Calculated properties

crystal & method & theoretical density [g/cm^3] & E$_{hull}$ (compound itself excluded from the hull) [meV atom⁻¹] & atomization energy per atom [eV per atom] \\
\hline
scheelite-type SrZnF$_{4}$ & DFT (r2SCAN) & 4.41 & 17 & 4.53 \\